Ba2PbSnO6 (P4/mmm), +1% equibiaxial strain in (001) | DFT (LDA) (remark: doubtful) | average DOS within approximately ±0.2 eV of the Fermi level 0.085 states/eV per atom